At the r2SCAN meta-GGA level, zinc blende AlP (F-43m) (+3% biaxial (111) strain at constant perpendicular cell length) shows an energy relative to the unstrained structure of 24.43 meV/atom and an average in-plane stress (σ_xx + σ_yy)/2 (tensile > 0) of 5.956 GPa. At the DFT-LDA level, ZrO2 (P42/nmc) (+2% uniaxial strain along [001]) shows an energy relative to the unstrained structure of 3.887 meV/atom and a tension-positive uniaxial stress of 6.194 GPa. At the DFT-LDA level, rock salt BaO (Fm-3m) (ε_biax = +1% in the (001) plane) shows an energy relative to the unstrained structure of 2.008 meV/atom and an average in-plane stress (σ_xx + σ_yy)/2 (tensile > 0) of 1.655 GPa. At the r2SCAN meta-GGA level, SnO₂ (Pbca) (ε_biax = +0.5% in the (001) plane) shows an energy relative to the unstrained structure of 0.641 meV/atom and an average in-plane stress (σ_xx + σ_yy)/2 (tensile > 0) of 1.842 GPa.